First-principles data

PBE gives InMo (Pm-3m) a density of states within about 0.4 eV of the Fermi energy of 1.194 states/eV per atom, a G_VRH of 43.89 GPa, a VRH-averaged elastic modulus E of 119.7 GPa and a ΔE_mix vs. Im-3m Mo and Im-3m In of 599.4 meV/atom.
revPBE gives Pt substituting for Ni in PdNiGeSi (Pmc21) (1 in 8) a density of states within about 0.4 eV of the Fermi energy of 0.286 states/eV per atom.